compound, symmetry, functional, remark, formation energy referenced to the C2/m phases of Ga2O3 and Al2O3 [meV/atom]
ordered Al0.5Ga1.5O3, "Cm, #8", PBE+D3(BJ), doubtful: it includes the strain energy of another functional's geometry, 9.993